Simulation summary

LDA predicts that the neutral germanium vacancy (next to 2 Ge, 2 Si, 7 Ti and 1 W) in WTi7Si5Ge3 (Pm, no. 6) (32-atom cell, from the pure elements) (remark: doubtful: it includes the strain energy of another functional's geometry) has a formation energy E_f of 2.19 eV. GGA-PBEsol predicts that a neutral P-on-Ga antisite in Ga3Al4P7 (R3) (28-atom cell, from the pure elements) has a formation energy E_f of 2.59 eV. GGA-PBEsol gives a neutral hydrogen interstitial defect in Zr3AuC (Cmcm, no. 63) (30-atom cell, from the pure elements) a formation energy E_f of -0.93 eV. PET-OMat-S (machine-learned potential) gives a neutral Pd vacancy (site 2 of 3) in Fe4PtPd3 (Pmma) (32-atom cell, from the pure elements) a formation energy E_f of 1.94 eV. TM predicts that a neutral N interstitial in Ti4SnN2O (P-6m2) (32-atom cell, from the pure elements) (remark: doubtful: it includes the strain energy of another functional's geometry) has a formation energy E_f of 1.04 eV. GGA-PBEsol predicts that a neutral hydrogen interstitial defect in CsRbHgF6 (P3m1, no. 156) (27-atom cell, from the pure elements) has a formation energy E_f of -3.33 eV. HSE gives the neutral antimony vacancy in Ni2AuInSb (P3m1, no. 156) (45-atom cell, from the pure elements) (remark: doubtful: it includes the strain energy of another functional's geometry) a formation energy E_f of 2.69 eV. GGA-PBEsol predicts that neutral antisite tellurium on the hafnium sublattice in HfZrCTe (P63mc, no. 186) (32-atom cell, from the pure elements) has a formation energy E_f of 5.48 eV. optB88-vdW predicts that a neutral I vacancy in Mo3Se3I (R-3) (28-atom cell, from the pure elements) (remark: doubtful: it includes the strain energy of another functional's geometry) has a formation energy E_f of 3.05 eV. GGA-PBEsol gives a neutral oxygen interstitial defect in BaGa2Si2 (Cmcm, no. 63) (30-atom cell, from the pure elements) a formation energy E_f of -3.39 eV. rMS-RPBEl predicts that a neutral Hf vacancy (14-fold site) in Hf2Pd2Cu2InGa (P-4m2) (32-atom cell, from the pure elements) (remark: doubtful: it includes the strain energy of another functional's geometry) has a formation energy E_f of 1.69 eV. LDA gives the neutral gallium vacancy (site 1 of 2) in Ga4Al3As7 (C2, no. 5) (56-atom cell, from the pure elements) (remark: doubtful: it includes the strain energy of another functional's geometry) a formation energy E_f of 3.72 eV. SG4 gives a neutral copper interstitial defect in Y3Sc5N8 (C2/m, no. 12) (32-atom cell, from the pure elements) (remark: doubtful: it includes the strain energy of another functional's geometry) a formation energy E_f of 4.01 eV. HSE gives neutral antisite gallium on the bismuth sublattice in SrGaBi (Pnma, no. 62) (24-atom cell, from the pure elements) (remark: doubtful: it includes the strain energy of another functional's geometry) a formation energy E_f of 1.34 eV. HSE predicts that a neutral Hf interstitial in MgY2HfO6 (R3) (40-atom cell, from the pure elements) (remark: doubtful: it includes the strain energy of another functional's geometry) has a formation energy E_f of 6.72 eV. GGA-PBEsol gives the neutral aluminum vacancy (next to 10 Al and 2 Ni) in nickel trialuminide (Pmmm, no. 47) (32-atom cell, Ni-rich) (remark: doubtful) a formation energy E_f of 0.12 eV. GGA-PBEsol predicts that a neutral C interstitial in MgRh2Al (Fm-3m) (32-atom cell, from the pure elements) has a formation energy E_f of 2.72 eV. HSE predicts that neutral antisite tin on the calcium sublattice in CaCuSn (Pnma, no. 62) (24-atom cell, from the pure elements) (remark: doubtful: it includes the strain energy of another functional's geometry) has a formation energy E_f of 2.05 eV. r²SCAN gives the neutral phosphorus vacancy in K4PtP2 (R-3m, no. 166) (28-atom cell, from the pure elements) a formation energy E_f of 2.04 eV. GGA-PBEsol gives the neutral barium vacancy in Ba2Mg3AlGe4 (P-4m2, no. 115) (30-atom cell, from the pure elements) a formation energy E_f of 2.74 eV. HSE gives a neutral Te-on-Ga antisite in In2GaAlTe4 (I-42m) (32-atom cell, from the pure elements) (remark: doubtful: it includes the strain energy of another functional's geometry) a formation energy E_f of 2.99 eV. mBEEF predicts that a neutral Te-on-Pb antisite (next to 1 S, 3 Se and 2 Te) in Pb4SSe2Te (P2/m) (32-atom cell, from the pure elements) (remark: doubtful: it includes the strain energy of another functional's geometry) has a formation energy E_f of 1.54 eV. LDA gives the neutral potassium vacancy (14-fold site) in K3Cu3As2 (R-3m, no. 166) (32-atom cell, from the pure elements) (remark: doubtful: it includes the strain energy of another functional's geometry) a formation energy E_f of 1.93 eV. r²SCAN predicts that a neutral native selenium interstitial in Cd3Zn3S5Se (P1, no. 1) (24-atom cell, from the pure elements) has a formation energy E_f of 1.65 eV. HSE gives neutral antisite germanium on the cobalt sublattice (6-fold site) in Zr4Co7Ge6 (Im-3m, no. 229) (34-atom cell, from the pure elements) (remark: doubtful: it includes the strain energy of another functional's geometry) a formation energy E_f of 3.20 eV. HSE gives the neutral niobium vacancy in NiNb2S6 (C2/m, no. 12) (27-atom cell, from the pure elements) (remark: doubtful: it includes the strain energy of another functional's geometry) a formation energy E_f of 7.07 eV. GGA-PBEsol gives the neutral lanthanum vacancy (next to 4 Bi and 8 La) in La6AlBi (P4/mmm, no. 123) (32-atom cell, from the pure elements) a formation energy E_f of 1.32 eV. HSE predicts that a neutral Sr-on-Ba antisite in Ba2SrAu6 (P-31m) (27-atom cell, from the pure elements) (remark: doubtful: it includes the strain energy of another functional's geometry) has a formation energy E_f of 0.07 eV. r²SCAN predicts that the neutral tellurium vacancy in a sheet of Cr2PdTe6 (36-atom cell, from the pure elements) has a formation energy E_f of 1.33 eV. AM05 predicts that a neutral hydrogen interstitial defect in BeCdHgTe3 (Cm, no. 8) (36-atom cell, from the pure elements) (remark: doubtful: it includes the strain energy of another functional's geometry) has a formation energy E_f of 1.45 eV. r²SCAN gives a neutral native tin interstitial in CuRh2Sn2 (Pmma, no. 51) (30-atom cell, from the pure elements) a formation energy E_f of 0.95 eV. HSE gives a neutral Te interstitial in La8P3NTe4 (R-3m) (32-atom cell, from the pure elements) (remark: doubtful: it includes the strain energy of another functional's geometry) a formation energy E_f of -1.60 eV.